Relaxed structures from a DFT study of Be on Si's site at the Si core of the basal 30° Shockley partial in SiC (P63mc)

They can include metastable forms and reference structures, such as a clean host or a free molecule. Learned potentials proposed many of the starting structures, and made any amorphous part.

The defect in the dipole's cell (BeC448Si447), relaxed in r2SCAN:
896
Lattice="19.1785 -20.1684 -0.681 18.2296 20.1684 0.7312 0 0 12.3107" pbc="T T T"
C 20.724 -0.309 0.028
Si 11.87 0.264 0.049
Si 17.149 0.312 0.04
Si 20.825 -2.198 0.144
C 15.399 -0.33 0.093
C 17.269 -17.957 0.182
Si 20.833 -17.333 0.189
C 20.886 -15.442 0.244
C 20.9 -5.351 0.247
Si 19.107 -4.728 0.234
C 19.059 -2.832 0.166
C 24.453 -2.789 0.199
Si 15.494 -2.22 0.198
Si 26.24 -2.15 0.233
C 15.551 -15.434 0.278
Si 19.111 -14.809 0.254
C 19.141 -12.913 0.287
C 24.501 -12.927 0.312
Si 15.581 -12.29 0.321
Si 20.924 -12.291 0.289
C 15.592 -10.404 0.324
C 20.932 -10.398 0.302
Si 17.367 -9.773 0.301
Si 22.713 -9.764 0.323
C 17.363 -7.879 0.286
C 22.707 -7.861 0.319
Si 15.582 -7.262 0.3
Si 20.919 -7.244 0.286
C 15.564 -5.376 0.274
Si 13.782 -4.757 0.314
Si 24.479 -4.695 0.284
C 13.744 -2.863 0.278
Si 10.25 -2.319 0.338
C 13.806 -12.905 0.361
C 10.256 -10.396 0.428
C 26.288 -10.405 0.383
Si 12.034 -9.779 0.375
Si 28.071 -9.771 0.449
C 12.033 -7.894 0.357
Si 10.253 -7.288 0.418
Si 26.285 -7.217 0.391
C 10.249 -5.414 0.422
C 26.282 -5.304 0.36
C 28.067 -7.858 0.473
Si 8.479 -4.786 0.496
Si 29.891 -4.701 0.535
C 8.486 -2.907 0.535
C 31.669 -5.349 0.589
C 29.928 -2.797 0.59
Si 4.997 -2.222 0.647
Si 8.666 0.246 0.591
C 3.218 -2.845 0.661
Si 31.746 -2.189 0.676
C 5.072 -0.328 0.745
C 31.848 -0.304 0.816
Si 3.323 0.312 0.772
Si 35.417 0.323 0.826
Si 30.13 0.42 0.877
C 3.424 2.202 0.869
Si 7.049 2.786 0.935
Si 33.735 2.845 0.95
C 8.847 2.114 0.988
C 30.209 2.241 1.001
C 7.09 4.684 0.994
Si 5.302 5.337 0.961
Si 7.111 7.858 1.039
Be 28.527 2.942 1.145
Si 10.698 5.295 1.122
Si 32.01 5.371 1.062
C 10.69 7.211 1.123
C 28.473 4.787 1.162
Si 26.744 5.395 1.247
C 26.703 7.291 1.237
Si 12.473 7.851 1.206
Si 28.486 7.89 1.173
C 12.464 9.753 1.214
Si 24.928 10.397 1.229
C 24.928 12.28 1.224
Si 12.471 12.922 1.243
C 25.002 2.267 1.337
C 12.498 4.683 1.26
C 23.183 4.756 1.332
Si 16.078 5.35 1.331
C 16.053 7.246 1.285
C 21.384 7.266 1.314
Si 17.829 7.876 1.307
Si 23.156 7.896 1.289
C 17.817 9.766 1.293
C 23.149 9.776 1.268
Si 14.248 10.389 1.26
Si 19.597 10.399 1.293
C 14.251 12.291 1.278
C 19.602 12.293 1.299
Si 17.827 12.915 1.306
Si 23.159 12.908 1.27
C 17.85 14.805 1.335
C 23.173 14.792 1.299
Si 16.079 15.438 1.332
Si 21.409 15.431 1.334
C 14.343 2.189 1.427
C 19.708 2.216 1.439
Si 12.525 2.785 1.357
Si 17.919 2.838 1.435
Si 23.227 2.875 1.387
C 17.867 4.726 1.364
Si 21.406 5.375 1.35
C 16.128 17.333 1.39
Si 17.919 17.964 1.409
Si 19.812 0.323 1.548
Si 25.101 0.395 1.485
C 17.998 19.859 1.487
C 18.065 -0.321 1.583
C 23.379 -0.292 1.553
Si 14.455 0.298 1.605
C 19.929 -17.959 1.713
Si 18.164 -17.328 1.729
C 16.397 -2.846 1.736
C 21.74 -2.819 1.704
Si 18.153 -2.21 1.692
Si 23.512 -2.18 1.704
C 12.665 -0.352 1.698
C 18.214 -15.439 1.786
Si 16.443 -14.806 1.815
Si 21.791 -14.816 1.793
C 21.818 -12.916 1.825
Si 18.249 -12.291 1.831
Si 23.605 -12.295 1.848
C 18.26 -10.401 1.838
Si 20.038 -9.769 1.838
C 14.695 -7.881 1.848
C 20.032 -7.871 1.826
Si 18.248 -7.253 1.818
C 18.228 -5.364 1.784
C 23.585 -5.333 1.822
Si 16.442 -4.74 1.795
Si 21.785 -4.717 1.78
C 27.196 -2.741 1.835
Si 12.83 -2.235 1.81
C 16.471 -12.913 1.85
Si 12.917 -12.282 1.91
C 12.927 -10.4 1.905
C 23.61 -10.397 1.868
Si 14.7 -9.774 1.865
Si 25.393 -9.763 1.913
C 25.388 -7.85 1.92
Si 12.913 -7.269 1.884
Si 23.598 -7.232 1.862
C 12.895 -5.38 1.869
Si 11.114 -4.76 1.944
Si 27.187 -4.67 1.909
Si 9.365 -9.778 1.974
C 9.362 -7.9 1.962
Si 7.59 -7.278 2.022
Si 28.966 -7.228 2.03
C 7.597 -5.401 2.045
C 28.973 -5.32 2.045
C 11.068 -2.832 1.952
Si 5.838 -4.751 2.104
Si 7.665 -2.26 2.116
Si 29.021 -2.164 2.119
Si 32.579 -4.722 2.15
C 5.875 -2.856 2.161
C 32.625 -2.826 2.213
Si 2.345 -2.209 2.211
C 7.826 -0.368 2.194
Si 34.426 -2.199 2.254
C 2.417 -0.314 2.288
C 34.507 -0.305 2.35
Si 0.664 0.32 2.308
Si 6.024 0.286 2.274
C 29.155 -0.268 2.36
Si 32.749 0.343 2.373
C 6.125 2.174 2.442
Si 4.343 2.819 2.425
C 32.839 2.224 2.485
Si 31.063 2.862 2.513
C 4.394 4.713 2.484
Si 9.781 2.726 2.619
C 9.792 4.645 2.625
C 31.121 4.75 2.604
Si 8.001 5.308 2.557
C 8.008 7.221 2.583
Si 27.607 0.59 2.735
C 27.578 2.338 2.744
Si 29.348 5.389 2.655
C 29.375 7.286 2.704
Si 9.793 7.847 2.652
C 9.787 9.754 2.678
Si 11.569 10.39 2.743
C 25.823 4.792 2.811
Si 13.396 5.328 2.801
C 13.375 7.23 2.76
C 24.041 7.283 2.827
Si 15.155 7.866 2.812
Si 20.494 7.886 2.85
Si 25.82 7.9 2.776
C 15.143 9.759 2.806
C 20.485 9.771 2.831
C 25.814 9.777 2.761
Si 16.925 10.394 2.829
Si 22.263 10.402 2.811
C 11.569 12.299 2.768
C 16.93 12.292 2.84
C 22.267 12.291 2.811
Si 15.151 12.915 2.827
Si 20.495 12.915 2.838
C 11.608 2.135 2.898
C 22.357 2.232 2.945
Si 25.848 2.926 2.856
C 15.192 4.713 2.871
C 20.528 4.737 2.901
Si 18.746 5.362 2.896
Si 24.058 5.399 2.854
C 18.721 7.256 2.853
C 15.175 14.808 2.855
C 20.515 14.802 2.867
Si 18.748 15.436 2.883
C 18.792 17.33 2.938
C 17.04 2.206 2.983
Si 15.241 2.823 2.955
Si 20.577 2.85 2.964
C 15.408 -0.335 3.137
C 20.708 -0.311 3.104
C 26.04 -0.267 3.064
Si 17.154 0.311 3.097
Si 22.452 0.341 3.066
C 19.055 -2.833 3.245
Si 20.818 -2.199 3.222
C 17.267 -17.955 3.258
Si 20.834 -17.333 3.264
C 20.887 -15.442 3.321
Si 19.111 -14.809 3.33
C 15.565 -5.376 3.349
C 20.898 -5.353 3.325
Si 19.105 -4.729 3.312
C 13.745 -2.867 3.335
C 24.445 -2.794 3.278
Si 15.494 -2.223 3.263
Si 26.228 -2.148 3.31
Si 11.794 0.253 3.298
C 15.55 -15.433 3.353
C 13.806 -12.904 3.438
C 19.141 -12.913 3.364
C 24.499 -12.924 3.389
Si 15.582 -12.29 3.396
Si 20.924 -12.291 3.366
C 15.592 -10.404 3.398
C 20.932 -10.398 3.379
Si 12.036 -9.777 3.45
Si 17.368 -9.773 3.378
Si 22.713 -9.765 3.401
C 12.033 -7.893 3.434
C 17.363 -7.879 3.362
C 22.706 -7.862 3.397
Si 15.582 -7.262 3.377
Si 20.918 -7.245 3.364
C 26.28 -5.306 3.44
Si 13.784 -4.759 3.386
Si 24.476 -4.697 3.363
C 10.256 -10.391 3.505
C 26.288 -10.405 3.461
Si 28.071 -9.771 3.527
Si 10.253 -7.289 3.486
Si 26.284 -7.218 3.47
C 10.248 -5.417 3.493
C 28.067 -7.857 3.551
Si 8.476 -4.792 3.584
Si 29.889 -4.696 3.614
C 8.475 -2.917 3.645
Si 10.23 -2.317 3.598
C 31.667 -5.347 3.666
C 3.218 -2.844 3.733
C 29.921 -2.788 3.669
Si 4.998 -2.222 3.716
Si 31.738 -2.186 3.753
C 5.081 -0.327 3.789
Si 3.327 0.312 3.829
Si 8.594 0.261 3.84
C 31.829 -0.291 3.895
Si 35.415 0.325 3.899
C 3.426 2.202 3.943
Si 30.091 0.387 3.976
Si 7.035 2.801 4.021
Si 33.733 2.849 4.02
Si 5.299 5.342 4.04
C 8.812 2.138 4.085
C 30.198 2.253 4.09
C 7.082 4.694 4.073
Si 32.01 5.373 4.131
Si 7.111 7.858 4.117
C 10.219 -0.507 4.161
Si 28.469 2.944 4.213
C 28.482 4.806 4.242
Si 10.7 5.295 4.196
C 10.691 7.211 4.199
Si 28.49 7.901 4.245
C 12.504 4.687 4.331
Si 26.712 5.418 4.322
C 26.708 7.296 4.314
Si 12.473 7.851 4.283
C 12.464 9.753 4.292
C 23.149 9.778 4.346
Si 14.248 10.39 4.338
Si 24.928 10.399 4.306
C 24.928 12.282 4.3
Si 12.47 12.924 4.321
Si 23.159 12.909 4.345
C 24.977 2.262 4.42
Si 12.539 2.795 4.428
C 17.865 4.725 4.443
C 23.178 4.757 4.41
Si 16.077 5.348 4.409
Si 21.404 5.376 4.428
C 16.052 7.245 4.363
C 21.383 7.267 4.392
Si 17.828 7.876 4.385
Si 23.155 7.898 4.366
C 17.817 9.766 4.371
Si 19.597 10.399 4.371
C 14.251 12.292 4.356
C 19.602 12.293 4.377
Si 17.827 12.915 4.384
C 17.85 14.805 4.412
C 23.173 14.792 4.372
Si 16.079 15.439 4.409
Si 21.409 15.431 4.409
C 14.359 2.191 4.5
C 19.706 2.215 4.519
Si 17.917 2.836 4.514
Si 23.214 2.873 4.468
C 16.128 17.334 4.465
Si 17.919 17.965 4.486
C 23.351 -0.293 4.615
Si 19.802 0.321 4.627
Si 25.08 0.379 4.555
C 17.996 19.859 4.564
C 18.047 -0.32 4.664
Si 14.54 0.297 4.668
C 19.932 -17.96 4.789
Si 18.165 -17.329 4.805
C 16.386 -2.843 4.815
C 21.733 -2.822 4.781
Si 18.146 -2.21 4.771
Si 23.5 -2.178 4.779
C 12.85 -0.367 4.755
C 18.214 -15.439 4.863
Si 16.443 -14.805 4.892
Si 21.788 -14.812 4.871
C 16.47 -12.911 4.928
C 21.817 -12.914 4.903
Si 18.25 -12.29 4.908
Si 23.605 -12.295 4.927
C 18.259 -10.401 4.916
C 23.609 -10.397 4.947
Si 14.706 -9.778 4.943
Si 20.037 -9.769 4.916
C 14.706 -7.893 4.925
C 20.03 -7.871 4.904
Si 18.246 -7.253 4.896
Si 23.597 -7.234 4.94
C 12.929 -5.419 4.946
C 18.224 -5.364 4.862
C 23.582 -5.337 4.9
Si 16.437 -4.738 4.874
Si 21.782 -4.719 4.858
C 27.192 -2.737 4.91
Si 12.875 -2.262 4.884
Si 12.924 -12.275 4.986
C 12.929 -10.396 4.983
Si 25.393 -9.763 4.991
C 9.365 -7.891 5.041
C 25.388 -7.85 4.999
Si 12.93 -7.288 4.961
Si 11.154 -4.839 5.019
Si 27.186 -4.665 4.987
C 11.169 -3.009 5.021
Si 9.367 -9.773 5.053
Si 7.588 -7.279 5.102
Si 28.965 -7.227 5.107
C 7.59 -5.405 5.125
C 28.972 -5.319 5.122
Si 5.828 -4.757 5.182
Si 32.58 -4.721 5.226
C 5.842 -2.87 5.24
Si 7.602 -2.252 5.198
Si 29.017 -2.147 5.209
C 32.628 -2.824 5.285
Si 2.352 -2.209 5.288
Si 34.428 -2.199 5.328
C 7.614 -0.358 5.294
C 2.435 -0.313 5.363
C 34.513 -0.305 5.42
Si 0.671 0.318 5.383
Si 5.928 0.302 5.365
Si 32.761 0.34 5.446
C 29.145 -0.254 5.479
C 6.1 2.188 5.522
Si 4.332 2.831 5.505
C 32.844 2.223 5.556
Si 31.094 2.873 5.621
C 4.387 4.72 5.562
Si 8.002 5.309 5.634
Si 9.8 2.739 5.687
C 9.797 4.652 5.702
C 31.125 4.755 5.682
C 8.008 7.221 5.661
Si 9.793 7.847 5.729
C 27.59 2.386 5.785
Si 29.37 5.423 5.756
C 13.374 7.228 5.839
C 29.377 7.298 5.777
C 9.787 9.754 5.755
C 25.816 9.78 5.838
Si 11.569 10.391 5.821
C 11.568 12.3 5.845
C 10.245 -0.516 5.901
Si 25.836 2.938 5.916
C 25.82 4.802 5.887
Si 13.394 5.325 5.882
Si 24.051 5.404 5.931
C 18.721 7.256 5.931
C 24.041 7.287 5.904
Si 15.154 7.865 5.889
Si 20.494 7.886 5.928
Si 25.82 7.905 5.856
C 15.143 9.759 5.883
C 20.486 9.772 5.909
Si 16.925 10.394 5.906
Si 22.263 10.403 5.889
C 16.93 12.291 5.918
C 22.268 12.293 5.889
Si 15.152 12.916 5.904
Si 20.495 12.916 5.916
C 15.175 14.808 5.932
C 20.516 14.803 5.945
C 11.639 2.153 5.958
C 22.355 2.231 6.028
Si 15.237 2.822 6.036
Si 20.576 2.849 6.044
C 15.191 4.712 5.952
C 20.527 4.737 5.98
Si 18.746 5.362 5.973
Si 18.749 15.437 5.96
C 18.795 17.332 6.015
C 25.946 -0.283 6.083
Si 22.453 0.339 6.141
Si 27.583 0.572 6.14
C 17.038 2.206 6.066
C 15.4 -0.33 6.249
C 20.709 -0.313 6.184
Si 11.87 0.264 6.205
Si 17.15 0.311 6.196
C 17.268 -17.956 6.334
Si 20.833 -17.333 6.343
C 19.054 -2.834 6.322
Si 20.817 -2.201 6.3
C 15.551 -15.433 6.431
C 20.886 -15.442 6.399
Si 19.111 -14.809 6.409
C 19.14 -12.913 6.442
Si 20.924 -12.291 6.444
C 17.363 -7.879 6.441
Si 20.918 -7.246 6.442
C 15.564 -5.375 6.43
C 20.898 -5.354 6.403
Si 19.105 -4.73 6.39
Si 24.472 -4.699 6.44
C 13.745 -2.863 6.434
C 24.432 -2.801 6.353
Si 15.494 -2.22 6.353
Si 26.206 -2.139 6.369
C 13.806 -12.902 6.516
C 24.501 -12.927 6.467
Si 15.583 -12.288 6.476
C 15.593 -10.403 6.479
C 20.932 -10.398 6.457
C 26.288 -10.405 6.539
Si 12.037 -9.776 6.531
Si 17.368 -9.773 6.457
Si 22.713 -9.764 6.479
C 12.034 -7.892 6.512
C 22.706 -7.862 6.475
Si 15.582 -7.262 6.455
Si 26.284 -7.215 6.548
C 26.28 -5.302 6.518
Si 13.783 -4.757 6.469
Si 10.25 -2.319 6.493
C 10.257 -10.39 6.583
Si 28.071 -9.77 6.604
C 28.067 -7.856 6.628
Si 10.253 -7.287 6.574
C 10.25 -5.414 6.578
C 31.671 -5.349 6.743
Si 8.479 -4.786 6.651
Si 29.894 -4.698 6.69
C 8.487 -2.907 6.69
C 29.935 -2.797 6.742
Si 8.666 0.246 6.746
C 3.217 -2.844 6.816
Si 4.997 -2.222 6.803
Si 31.752 -2.188 6.829
C 5.071 -0.328 6.9
Si 3.322 0.312 6.927
C 31.875 -0.294 6.968
Si 35.416 0.324 6.976
Si 30.144 0.36 7.039
C 3.424 2.202 7.024
C 8.847 2.114 7.144
Si 7.05 2.786 7.091
Si 33.738 2.848 7.101
C 7.09 4.684 7.149
Si 5.302 5.337 7.117
C 30.204 2.25 7.165
Si 32.016 5.377 7.217
Si 7.111 7.858 7.194
Si 28.483 2.986 7.296
C 28.493 4.836 7.318
Si 10.698 5.295 7.277
C 10.69 7.211 7.278
Si 28.49 7.904 7.329
C 12.498 4.683 7.415
Si 26.712 5.425 7.402
C 16.053 7.246 7.44
C 26.708 7.301 7.391
Si 12.473 7.852 7.361
Si 23.155 7.898 7.445
C 12.464 9.753 7.369
C 17.817 9.766 7.448
C 23.149 9.777 7.424
Si 14.248 10.389 7.416
Si 19.597 10.4 7.449
Si 24.928 10.399 7.385
C 14.252 12.291 7.434
C 24.928 12.281 7.379
Si 12.472 12.923 7.398
Si 23.158 12.908 7.425
C 25 2.256 7.492
Si 12.525 2.785 7.512
Si 23.224 2.87 7.544
C 17.866 4.726 7.52
C 23.182 4.755 7.488
Si 16.078 5.349 7.487
Si 21.405 5.374 7.506
C 21.384 7.266 7.47
Si 17.828 7.876 7.462
C 19.602 12.293 7.454
Si 17.827 12.915 7.461
C 17.85 14.805 7.489
C 23.173 14.792 7.455
Si 16.079 15.439 7.486
Si 21.409 15.431 7.489
C 16.127 17.335 7.542
Si 25.077 0.364 7.627
C 14.343 2.189 7.583
C 19.707 2.216 7.598
Si 17.919 2.837 7.592
Si 17.919 17.965 7.563
C 17.997 19.859 7.639
C 18.066 -0.322 7.743
C 23.351 -0.297 7.709
Si 19.813 0.322 7.708
Si 18.153 -2.21 7.85
Si 14.455 0.298 7.761
C 19.929 -17.959 7.867
Si 18.165 -17.328 7.884
C 18.214 -15.439 7.941
Si 21.791 -14.816 7.948
C 18.227 -5.364 7.94
Si 21.782 -4.719 7.937
C 16.397 -2.846 7.893
C 21.733 -2.822 7.86
Si 23.502 -2.182 7.858
C 12.666 -0.352 7.853
Si 16.443 -14.806 7.973
C 16.471 -12.913 8.006
C 21.818 -12.916 7.981
Si 18.25 -12.291 7.986
Si 23.605 -12.295 8.004
C 18.26 -10.401 7.994
C 23.61 -10.397 8.024
Si 14.702 -9.772 8.022
Si 20.038 -9.769 7.994
C 14.695 -7.881 8.003
C 20.031 -7.871 7.983
Si 12.913 -7.268 8.04
Si 18.247 -7.253 7.974
Si 23.597 -7.232 8.019
C 12.895 -5.38 8.024
C 23.583 -5.335 7.98
Si 16.442 -4.74 7.952
C 27.207 -2.719 7.98
Si 12.83 -2.235 7.965
Si 12.924 -12.276 8.068
C 12.928 -10.397 8.061
Si 9.366 -9.777 8.132
Si 25.393 -9.763 8.069
C 9.362 -7.899 8.118
C 25.388 -7.849 8.076
Si 11.114 -4.76 8.1
Si 27.191 -4.657 8.061
C 11.068 -2.832 8.107
Si 7.589 -7.277 8.178
Si 28.966 -7.226 8.184
C 7.597 -5.401 8.2
C 28.975 -5.318 8.198
Si 5.838 -4.751 8.259
Si 32.581 -4.723 8.305
C 5.875 -2.856 8.316
Si 7.665 -2.26 8.271
Si 29.053 -2.158 8.284
C 7.825 -0.368 8.35
C 32.63 -2.825 8.366
Si 2.345 -2.209 8.366
Si 34.431 -2.2 8.409
C 2.416 -0.314 8.443
Si 6.024 0.286 8.43
C 34.522 -0.306 8.504
Si 0.662 0.319 8.463
Si 32.77 0.335 8.534
Si 27.649 0.568 8.514
C 29.282 -0.29 8.579
C 6.124 2.174 8.597
C 32.849 2.221 8.635
Si 4.342 2.819 8.58
C 4.394 4.713 8.639
Si 31.1 2.87 8.709
Si 8.001 5.308 8.713
C 8.008 7.22 8.739
Si 9.781 2.726 8.775
C 9.792 4.645 8.78
C 31.127 4.754 8.762
Si 9.793 7.848 8.807
C 9.787 9.754 8.833
C 27.633 2.382 8.858
Si 29.372 5.422 8.854
C 13.376 7.23 8.916
C 29.377 7.298 8.859
Si 25.821 7.903 8.939
C 25.815 9.777 8.916
Si 11.569 10.391 8.898
C 11.569 12.3 8.923
Si 25.862 2.928 8.995
C 15.192 4.713 9.027
C 25.83 4.795 8.962
Si 13.396 5.328 8.957
Si 24.058 5.4 9.01
C 18.721 7.255 9.009
C 24.044 7.283 8.981
Si 15.155 7.865 8.967
Si 20.495 7.885 9.006
C 15.143 9.759 8.961
C 20.485 9.771 8.987
Si 16.926 10.394 8.984
Si 22.263 10.402 8.967
C 16.931 12.291 8.995
C 22.266 12.291 8.967
Si 15.152 12.915 8.982
Si 20.495 12.915 8.994
C 15.176 14.808 9.01
C 20.515 14.802 9.022
Si 18.747 15.436 9.038
C 11.608 2.135 9.054
C 17.04 2.206 9.14
C 22.36 2.231 9.104
Si 15.241 2.823 9.111
Si 20.579 2.849 9.121
C 20.529 4.736 9.058
Si 18.747 5.361 9.051
C 18.791 17.33 9.093
C 26.077 -0.241 9.193
Si 22.463 0.342 9.229
C 15.408 -0.335 9.294
C 20.716 -0.311 9.27
Si 17.154 0.311 9.254
C 17.271 -17.957 9.412
Si 20.834 -17.334 9.42
C 19.056 -2.833 9.403
C 24.454 -2.786 9.428
Si 15.494 -2.223 9.419
Si 20.821 -2.199 9.381
Si 26.24 -2.122 9.45
C 15.552 -15.434 9.51
C 20.887 -15.443 9.476
Si 19.111 -14.81 9.486
C 19.141 -12.914 9.52
C 24.499 -12.924 9.545
Si 20.924 -12.291 9.521
C 20.932 -10.398 9.535
Si 17.368 -9.773 9.534
C 17.363 -7.879 9.518
Si 15.582 -7.262 9.533
Si 20.918 -7.245 9.521
C 15.565 -5.376 9.505
C 20.899 -5.352 9.483
Si 13.784 -4.759 9.542
Si 19.106 -4.729 9.469
Si 24.481 -4.691 9.515
C 13.745 -2.867 9.491
Si 11.793 0.254 9.454
C 13.806 -12.904 9.594
Si 15.582 -12.29 9.554
C 15.593 -10.404 9.554
C 26.288 -10.405 9.616
Si 12.036 -9.777 9.608
Si 22.713 -9.765 9.557
C 12.033 -7.893 9.59
C 22.707 -7.862 9.553
Si 10.253 -7.289 9.642
Si 26.286 -7.215 9.624
C 10.248 -5.417 9.648
C 26.284 -5.3 9.592
C 10.256 -10.392 9.662
Si 28.071 -9.771 9.681
C 28.067 -7.856 9.706
Si 8.476 -4.792 9.74
C 31.672 -5.352 9.821
Si 29.895 -4.705 9.77
C 8.474 -2.917 9.801
C 29.938 -2.808 9.828
Si 10.23 -2.317 9.754
C 3.218 -2.844 9.888
Si 4.998 -2.222 9.872
Si 31.754 -2.188 9.913
C 5.08 -0.327 9.944
Si 3.326 0.311 9.984
Si 8.594 0.261 9.995
C 31.878 -0.297 10.062
Si 35.419 0.323 10.06
Si 30.144 0.367 10.11
C 3.426 2.201 10.098
C 8.812 2.138 10.24
C 30.222 2.242 10.246
Si 7.035 2.801 10.176
Si 33.74 2.847 10.184
C 7.082 4.694 10.228
Si 5.299 5.342 10.195
C 10.219 -0.507 10.316
Si 32.012 5.372 10.303
Si 7.111 7.858 10.272
Si 28.499 2.941 10.391
C 28.491 4.805 10.4
Si 10.7 5.295 10.351
C 10.691 7.211 10.354
Si 12.473 7.851 10.438
Si 28.491 7.9 10.414
C 12.465 9.753 10.447
C 12.504 4.687 10.486
Si 26.719 5.413 10.486
C 16.052 7.245 10.518
C 21.384 7.266 10.547
C 26.71 7.293 10.47
Si 17.828 7.876 10.54
Si 23.156 7.896 10.523
C 17.817 9.765 10.526
C 23.149 9.777 10.501
Si 14.249 10.389 10.493
Si 19.597 10.399 10.527
Si 24.928 10.399 10.463
C 14.252 12.29 10.511
C 19.602 12.293 10.532
C 24.928 12.282 10.456
Si 12.473 12.921 10.476
Si 17.827 12.915 10.539
Si 23.159 12.909 10.501
C 23.173 14.792 10.527
C 25 2.275 10.566
Si 12.538 2.795 10.583
Si 23.227 2.875 10.619
C 17.866 4.725 10.598
C 23.183 4.757 10.565
Si 16.077 5.348 10.565
Si 21.407 5.376 10.583
C 17.85 14.805 10.568
Si 16.08 15.438 10.565
Si 21.409 15.431 10.565
C 16.128 17.333 10.623
Si 17.92 17.964 10.643
Si 25.134 0.404 10.691
C 14.359 2.191 10.655
C 19.707 2.216 10.675
Si 17.917 2.836 10.67
C 17.999 19.858 10.721
C 18.05 -0.32 10.822
C 23.401 -0.288 10.785
Si 14.539 0.297 10.824
Si 19.806 0.322 10.786
C 19.932 -17.961 10.946
C 21.746 -2.816 10.937
Si 18.147 -2.209 10.927
Si 23.52 -2.176 10.934
C 12.85 -0.367 10.91
Si 18.165 -17.33 10.963
C 18.215 -15.44 11.02
Si 21.788 -14.812 11.026
C 18.224 -5.363 11.018
Si 16.437 -4.738 11.03
Si 21.787 -4.715 11.013
C 16.387 -2.842 10.971
Si 12.875 -2.262 11.039
Si 16.443 -14.806 11.051
C 16.47 -12.912 11.084
C 21.817 -12.914 11.059
Si 12.917 -12.282 11.145
Si 18.249 -12.291 11.064
Si 23.605 -12.295 11.082
C 12.928 -10.399 11.139
C 18.259 -10.401 11.072
C 23.61 -10.397 11.102
Si 14.705 -9.78 11.099
Si 20.037 -9.769 11.071
Si 25.393 -9.763 11.146
C 14.706 -7.894 11.081
C 20.03 -7.871 11.06
Si 12.929 -7.289 11.117
Si 18.246 -7.253 11.052
Si 23.599 -7.231 11.095
C 12.929 -5.419 11.101
C 23.587 -5.332 11.055
Si 27.189 -4.664 11.139
C 27.201 -2.731 11.063
Si 9.367 -9.775 11.211
C 9.365 -7.892 11.196
C 25.389 -7.849 11.153
Si 11.154 -4.839 11.174
C 11.169 -3.009 11.177
Si 7.588 -7.279 11.257
Si 28.966 -7.229 11.263
C 7.589 -5.406 11.28
C 28.973 -5.323 11.277
Si 5.828 -4.757 11.337
Si 32.581 -4.724 11.383
C 5.842 -2.87 11.396
C 32.631 -2.829 11.446
Si 7.601 -2.252 11.353
Si 2.352 -2.209 11.444
Si 29.031 -2.165 11.351
C 7.614 -0.358 11.449
Si 34.43 -2.2 11.489
C 2.435 -0.314 11.52
Si 0.672 0.318 11.541
Si 5.927 0.302 11.521
C 29.187 -0.277 11.598
C 34.522 -0.308 11.586
Si 32.77 0.338 11.614
C 6.1 2.188 11.677
C 32.854 2.221 11.712
Si 4.332 2.831 11.661
C 4.387 4.72 11.717
Si 9.8 2.739 11.842
Si 31.088 2.86 11.811
C 31.125 4.749 11.841
Si 8.002 5.308 11.79
C 8.008 7.221 11.816
Si 27.638 0.587 11.919
C 27.598 2.33 11.888
C 9.797 4.652 11.857
C 29.377 7.285 11.935
Si 9.793 7.847 11.884
C 9.787 9.754 11.91
C 25.828 4.793 12.041
Si 13.394 5.325 12.037
Si 29.351 5.387 11.957
C 13.374 7.228 11.994
Si 15.154 7.865 12.045
Si 25.822 7.9 12.019
C 15.143 9.758 12.039
C 25.816 9.778 11.993
Si 11.57 10.39 11.976
Si 22.263 10.403 12.045
C 11.569 12.299 12.001
C 22.268 12.292 12.044
C 10.245 -0.516 12.056
C 11.639 2.154 12.113
Si 25.875 2.93 12.08
C 15.19 4.712 12.107
C 20.53 4.737 12.134
Si 18.748 5.361 12.128
Si 24.062 5.398 12.088
C 18.722 7.256 12.086
C 24.043 7.282 12.059
Si 20.495 7.885 12.083
C 20.486 9.771 12.064
Si 16.925 10.394 12.062
C 16.93 12.291 12.073
Si 15.152 12.914 12.06
Si 20.496 12.915 12.071
C 15.176 14.806 12.088
C 20.516 14.803 12.1
Si 18.749 15.437 12.116
C 17.037 2.206 12.221
C 22.365 2.232 12.179
Si 15.237 2.823 12.191
Si 20.581 2.85 12.197
C 18.795 17.331 12.172
C 26.072 -0.258 12.319
Si 22.473 0.344 12.298
